Computed values

1. C10H18CuN2O8 (space group P21/c): r2SCAN+rVV10 zz component of the N electric-field-gradient tensor in its principal axis system -7.72 ×10²¹ V/m², asymmetry parameter of the electric field gradient at N 0.10, absolute value of eQV_zz/h at the nitrogen nucleus 3.82 MHz, N NQR frequency ν_NQR (highest line) 2.96 MHz, zz component of the Cu electric-field-gradient tensor in its principal axis system -18.4 ×10²¹ V/m², asymmetry parameter of the electric field gradient at Cu 0.11
2. monoclinic K6AlBi3 (space group P21/m, #11): r2SCAN+rVV10 zz component of the Al electric-field-gradient tensor in its principal axis system 4.03 ×10²¹ V/m², asymmetry parameter of the electric field gradient at Al 0.22, absolute value of eQV_zz/h at the aluminum nucleus 14.3 MHz, Al NQR frequency ν_NQR (highest line) 4.25 MHz